Task: estimate the r²SCAN molecular dynamics result for one impact of a neutral 25 eV Xe atom on a-SiO2 with F (reconstructed) (polar angle 0°, aim 0.1 Å from highest Si, trajectory clearing F at 0.8 Å above the top by 0.89 Å and Si at 0.4 Å below the top by 0.10 Å, T_slab = 0 K) (remark: one trajectory, not a mean; a learned potential made the glass).
Answer: greatest depth of the Xe (below the host's highest atom, negative above it) -0.06 Å, closest approach of the projectile to any F atom 2.07 Å, closest approach of the projectile to any O atom 2.23 Å and closest approach of the projectile to any Si atom 2.03 Å

Q: What does harmonic transition-state theory on RPBE//rev-vdW-DF2 give for HCOOH* → CHOH* + O* on Cp-precovered Ru(0001) (1.3 Cp/nm²) (1.59 nm² of surface per periodic cell) (remark: an adsorbed state may be short-lived)?
A: The log10 of the backward rate constant in s⁻¹ (300 °C, per site at unit coverages) is 3.4.

Task: estimate the r2SCAN result for an O atom (bonded to 3 In; 3.80 Å from the defect) at an O vacancy (charge +2; the missing O was bonded to 4 In; nearest metals In at 2.2 Å, In at 2.6 Å, In at 2.7 Å, In at 2.8 Å and In at 3.6 Å) in glassy In2O3 (remark: not checked against measurements; a learned potential made the glass; includes a lasting rearrangement of the glass; without the cell's charged background, about 0.2 eV higher per unit of positive charge; with the core hole its sign may differ).
Answer: initial-state O 1s binding-energy shift (relative to its element's mean in the defect-free film) -0.06 eV and initial-state O 1s binding-energy shift (relative to the same atom without the defect) 0.37 eV

Task: estimate the B3LYP-D4/C-PCM with no outer waters result for the water-solvated [VF(OH)2(H2O)3] complex (octahedral, spin multiplicity 3).
Answer: bond length from V to F 1.923 Å, shortest bond length from V to hydroxide 1.882 Å, longest bond length from V to hydroxide 1.908 Å, shortest bond length from V to water 2.137 Å and longest bond length from V to water 2.244 Å

Task: estimate the HSE06 result for Os on Al's site in wurtzite AlN [P63mc] (charge +3, spin 1, about C3v symmetry, nucleus: Os with 4 N at 1.86 to 1.90 Å, part of the defect and with the most spin) (remark: transition-metal guests' couplings missed their lab check; much of the isotropic part may be the PAW potential's error; the PAW potential made test molecules' isotropic parts too large; the orbital term is left out, and may be large; the isotropic part lacks core polarization; in a test radical the isotropic part was over 25% off the all-electron value).
Answer: principal ¹⁸⁹Os hyperfine value (smallest in size) -214 MHz, principal ¹⁸⁹Os hyperfine value (middle in size) -259 MHz and principal ¹⁸⁹Os hyperfine value (largest in size) -259 MHz

Q: What does HSE06 ΔSCF on r²SCAN+rVV10 geometries give for a C atom (in C6H17HfN3; bonded to 2 H, N and Hf) of the adsorbed product of the step O-Hf(NMe2)3* + O → O-Hf(NMe2)2(NMeCH2)* + OH (earlier: Hf(NMe2)4 binds at O-H and loses NMe2 as HNMe2) on hydroxylated monoclinic HfO2(-111), with 2.3 terminal OH and 2.3 bridging OH per nm² (coverage 0.76 per nm²) (remark: not checked against measurements; the product may have lower forms; less sure, as electrons probably drifted into a level that the hole pulls down; about the mean of a spin-split line)?
A: The core-level C 1s binding-energy shift (relative to C bonded to 3 H and N in gaseous Hf(NMe2)4, a mean over 8 such atoms) is -1.18 eV.

Q: What does BEEF-vdW + harmonic transition-state theory on rescaled rev-vdW-DF2 geometries and vibrations give for inward hopping of F atoms at the RuAl(110) surface with Al/Ru termination (F coverage 5.3 nm⁻² (4 per cell), least strongly bound atom, lowest-energy adsorption site → lowest-energy subsurface site (depth ≤ 2.15 Å), others stay on the surface) (remark: not checked against measurements)?
A: The log10 of the rate constant in s⁻¹ (200 °C) is -32.7, the log10 of the rate constant in s⁻¹ (300 °C) is -24.8 and the log10 of the rate constant in s⁻¹ (400 °C) is -19.3.

Task: estimate the r2SCAN result for an O atom (bonded to 2 In and 2 Zn; 3.58 Å from the defect) at an O vacancy holding two H (charge +2; as one H on metal and a hydroxyl; the missing O was bonded to 2 In and 2 Zn; nearest metals In at 1.9 Å, Zn at 2.1 Å, Zn at 2.2 Å, In at 2.6 Å and Zn at 3.7 Å) in a-In–Ga–Zn–O with cation ratio In:Ga:Zn = 5:1:3 (remark: such values missed their lab check; a learned potential made the glass).
Answer: quadrupole coupling C_Q of ¹⁷O 2.81 MHz and field-gradient asymmetry η 0.46

Q: What does PBEsol give for substitutional Ta on the Ti site at the coherent C54 TiSi2(001)/O-terminated α-quartz SiO2(0001) interface (solute density one per 0.59 nm², 1:1 coincidence cell, 0.1° rotation, SiO2 strained by -2.9% and -3.4%, cell setting with a shortest and c longest) (remark: not checked against measurements; an idealized interface, with no sites tried inside the SiO2)?
A: The segregation energy from a substitutional site in bulk TiSi2 (negative if bound) (most stable site) is 0.13 eV.

Q: What does ωB97X-D3(BJ) give for gaseous Al(OH)(Me-amd)2 (name: bis(N,N'-dimethylacetamidinato)(hydroxo)aluminium)?
A: The Hirshfeld charge on the Al atom is 0.48 e, the Hirshfeld charge on the hydroxo ligand is -0.31 e, the least positive Hirshfeld charge on one N,N'-dimethylacetamidinato ligand is -0.10 e and the most positive Hirshfeld charge on one N,N'-dimethylacetamidinato ligand is -0.08 e.

Q: What does HSE06 give for a Si–Au defect pair (Si_i–Au_Si) in Si (total magnetization (μB): 1 for q = 0, 0 for q = -1, metastable minimum for q = -1) (remark: it has rearranged away from the named sites; one charge is never the lowest (negative U); such values missed their lab check)?
A: The emission width at 0 K (hole capture at charge -1) is 0.04 eV.

Task: estimate the r²SCAN+rVV10 on rescaled r²SCAN geometries result for carbon trapped by the nitrogen vacancy in MoN [#62] (6-fold Mo-coordinated C, relative to the defect-free host, chemical potentials of diamond and pure N) (remark: not checked against measurements; the defect's cell may have distorted, which slightly raises its energy).
Answer: solution energy (without zero-point energy) 1.12 eV

Task: estimate the ωB97M-V//ωB97X-D3(BJ) result for the gas-phase ligand exchange Cu(dmap)2 + Al(CH3)3 → Cu(dmap)(CH3) + Al(dmap)(CH3)2 (dmap: 1-dimethylamino-2-propoxide).
Answer: Eckart tunneling factor at the highest transition state (100 °C) 1, Eckart tunneling factor at the highest transition state (200 °C) 1, Eckart tunneling factor at the highest transition state (300 °C) 1 and Eckart tunneling factor at the highest transition state (400 °C) 1

Q: What does optB88-vdW//rev-vdW-DF2 give for the reaction H2* → 2 H* on Ir(111) precovered with 2.9 PF3 per nm² (1.03 nm² cell) (remark: the same calculation in rev-vdW-DF2 missed its lab check on clean surfaces' barriers; a stray imaginary mode, so a lower structure may lie near; the saddle is mainly another motion than the bond's breaking)?
A: The activation barrier from the adsorbed reactant is 0.16 eV, the reverse activation barrier from the separately adsorbed products is 0.93 eV and the energy of the transition state relative to the gas-phase reactant is 0.02 eV.

Task: estimate the r2SCAN result for HfO2:Ce (Pca2₁, Ce on 12.5% of cation sites) (biaxially strained (0%) (001) film, single Hf28Ce4O64 SQS, coherent polarization reversal by exchange of the polar and nonpolar spacer layers) (remark: the same calculation in r2SCAN+rVV10 missed its lab check; real films switch at far lower fields).
Answer: intrinsic coercive field from the path's steepest slope (forward) 13.6 MV/cm and intrinsic coercive field from the path's steepest slope (backward) 13.1 MV/cm

Task: estimate the RPBE result for a Zr-vacancy complex (VW–ZrW) in W (at the global minimum of its migration energy profile) (remark: the same calculation in PBEsol missed its lab check).
Answer: lowest principal value of the elastic dipole (positive if it expands the crystal) -5.4 eV, middle principal value of the elastic dipole (positive if it expands the crystal) 0.9 eV and highest principal value of the elastic dipole (positive if it expands the crystal) 0.9 eV

Q: What does r²SCAN-D4//ωB97X-D3(BJ) give for dissociative electron ionisation of an isolated GaCl2(NiPr2) molecule into GaCl(NiPr2)⁺, atomic chlorine and 2 outgoing electrons (remark: not checked against measurements)?
A: The thermochemical threshold energy at 0 K is 10.80 eV.

Q: What does r2SCAN give for an In atom (bonded to 6 O; to 5 O without the defect; 2.99 Å from the defect) at interstitial H (charge +1; as a hydroxyl; nearest metals Zn at 2.5 Å, In at 2.8 Å, In at 2.9 Å, In at 3.0 Å and In at 3.0 Å) in a-In–Ga–Zn–O with cation ratio In:Ga:Zn = 10:1:1 (remark: not checked against measurements; a learned potential made the glass; the structure isn't a minimum in HSE06; includes a lasting rearrangement of the glass; without the cell's charged background, about 0.2 eV higher per unit of positive charge; with the core hole its sign may differ)?
A: The initial-state In 1s binding-energy shift (relative to its element's mean in the defect-free film) is -0.18 eV and the initial-state In 1s binding-energy shift (relative to the same atom without the defect) is 0.14 eV.

Task: estimate the optB88-vdW on rev-vdW-DF2 geometries result for an ordered monolayer of the carboxylic acid C9H18O2 (R-COOH → RCOO* + ½ H2, R = octyl) on bare TiC(100) (3.57 molecules per nm², 1 per cell) (remark: this kind of calculation missed its lab check; such changes were mostly too negative; noisy by about 0.05 eV).
Answer: change in work function on coating -0.38 eV

Q: What does r2SCAN give for W_Zn with added H near the a-HfO2/a-InGaZn4O7 interface (within non-crystalline HfO2, 0.3 Å from interface no. 1) (remark: one site in one model; includes a wider rearrangement of the stack; the passivant doesn't stay bonded at the defect; not checked against measurements)?
A: The passivation reaction energy (negative if exothermic) exchanging atoms with H2 molecules (Fermi level at mid-gap of amorphous InGaZn4O7) is -1.00 eV.

Task: estimate the RPBE on r²SCAN+rVV10 geometries result for an orthorhombic (Pca2_1) Hf0.5Zr0.5O2(001) ferroelectric capacitor with W(110) electrodes at zero bias (8 cation planes thick, ordered alloy, bcc W strained to fit the film, abrupt single-domain model, polarization counted from cubic fluorite, with Ru in place of the metal of the electrode's first plane at its top interface, at the bottom electrode) (remark: the same calculation in r2SCAN+rVV10 missed its lab check; an electrode reconstructed; includes any change in the interface's bonding).
Answer: change in the electron barrier on polarization switching (pointing away from the electrode minus toward it) -0.40 eV

Task: estimate the HSE06 result for an N atom (bonded to 3 Si at 1.74 to 1.79 Å; 2.7 Å from the defect's centre; 0.4 Å into the Si from the interface) at an N vacancy with added 2 F (charge 0; spin moment 1 μB; at the interface) in a stack of Si3N4 on Si(001) (remark: one small model of the interface).
Answer: intrinsic-atomic-orbital (IAO) charge of N (ground state) -1.08 e

Q: What does r²SCAN-D4//ωB97X-D3(BJ) give for the isolated WF6(thf) complex splitting into WF6 and THF (thf: tetrahydrofuran) (remark: not checked against measurements)?
A: The bond dissociation energy at 0 K is 0.25 eV.

Task: estimate the G0W0@ωB97X-D3(BJ)//ωB97X-D3(BJ) result for gaseous CoCl2(OH2) (name: aquadichlorocobalt) (remark: not checked against measurements).
Answer: binding energy of occupied level 1 (counted from the highest, with levels of like energy grouped) 10.3 eV, binding energy of occupied level 2 (counted from the highest, with levels of like energy grouped) 10.7 eV, binding energy of occupied level 3 (counted from the highest, with levels of like energy grouped) 10.9 eV, binding energy of occupied level 4 (counted from the highest, with levels of like energy grouped) 11.1 eV, binding energy of occupied level 5 (counted from the highest, with levels of like energy grouped) 11.4 eV and binding energy of occupied level 6 (counted from the highest, with levels of like energy grouped) 11.8 eV

Q: What does r2SCAN give for an O atom (bonded to 3 In and 1 Zn at 2.11 to 2.17 Å) in a-InZnO (In:Zn = 2:1) (defect-free, melt-quenched sample 7) (remark: such values missed their lab check; a learned potential made the glass)?
A: The quadrupole coupling C_Q of ¹⁷O is 2.23 MHz and the field-gradient asymmetry η is 0.44.

Q: What does PBEsol on HSE06 geometries give for a Ti–N defect pair (TiZr–NO) in monoclinic O2Zr [#14] (charge +2, spin 1/2, on the O site with 3 Zr at a mean 2.09 Å, about C1 symmetry, nucleus: Zr with 6 O at 2.05 to 2.27 Å and 1 N at 2.37 Å, 2.37 Å from the atom with the most spin) (remark: hardly checked against measurements for such a metal; the isotropic part lacks core polarization)?
A: The axial ⁹¹Zr hyperfine coupling b (A∥ = a + 2b) is 0.30 MHz.

Q: What does RPBE on r²SCAN+rVV10 geometries give for a short-circuited TaC(111)/Hf0.5Zr0.5O2(001)/TaC(111) capacitor with a polar Pca2_1 film and Ta-terminated electrodes (ordered alloy, 8 cation layers thick, TaC (NaCl structure) strained to the film's in-plane lattice, single-domain state, abrupt interfaces, polarization zero at cubic fluorite) (remark: not checked against measurements)?
A: The out-of-plane electric field in the film (negative if it opposes the polarization) is 4.2 MV/cm.

Task: estimate the LAK ΔSCF on r²SCAN geometries result for a Zn atom (neighbours O at 1.94, 1.94, 1.99 and 2.12 Å; nearest metal Ga at 3.03 Å) in a-In–Ga–Zn–O with cation ratio In:Ga:Zn = 3:2:1 (defect-free, melt-quenched sample 3) (remark: not checked against measurements; a learned potential made the glass).
Answer: core-level Zn 2p binding-energy shift (relative to its element's mean in the defect-free film) 0.21 eV

Task: estimate the r²SCAN+rVV10 result for the reaction Al(OH)* + 2 F* → Al vacancy + AlF2(OH)(g) at a top Al atom (originally bonded to 6 F) on α-AlF3(01-12), six-coordinated site (simulation cell with a 1.92 nm² cross-section parallel to the surface) (remark: not checked against measurements).
Answer: desorption energy of the etch product 6.13 eV

Q: What does transition-state theory on r²SCAN+rVV10 give for a single Co adatom on the Mo_0.75Zr_0.25 top layer of Mo(110) (remark: not checked against measurements; functionals disagree on its spin; the added element's arrangement is assumed)?
A: The rate per path of hopping in the easiest direction (25 °C) is 7.6e-05 s⁻¹, the rate per path of hopping in the easiest direction (100 °C) is 0.17 s⁻¹, the rate per path of hopping in the easiest direction (250 °C) is 1200 s⁻¹ and the rate per path of hopping in the easiest direction (400 °C) is 150000 s⁻¹.

Q: What does rev-vdW-DF2 give for an ordered monolayer of the thiol C11H22S (R-SH → RS* + ½ H2, R = undec-10-enyl) on pristine Al(111) (areal density 4.15 nm⁻², 2-molecule supercell) (remark: this kind of calculation missed its lab check)?
A: The monolayer thickness (from the uncoated surface's top atom to the molecules', not counting H) is 12.4 Å.

Q: What does HSE06 give for an O vacancy with added 2 H near the interface of amorphous HfO2 on amorphous SiO2 (model 2) (0.3 Å into the amorphous HfO2 from interface 1) (remark: one site in one model; a lower structure may be missing; includes a wider rearrangement of the stack; its depth differs with its charge; not checked against measurements)?
A: The binding energy (positive if bound) relative to 2 separate atoms of interstitial H 3.9 Å into the amorphous SiO2 (Fermi level at mid-gap of amorphous HfO2) is -0.14 eV.